First-principles data

crystal & space group & system & theory & lattice constant a [Å] & lattice constant c [Å] & mean distance from the doped site to its 8 nearest neighbours [Å] & change in volume per atom [%] \\
\hline
As2 Cu1 Lu1 & P4/nmm & substitutional Mn impurity at the Cu site, 1-in-8 replacement & r2SCAN & 3.843 & 9.780 & 2.631 & 0.937 \\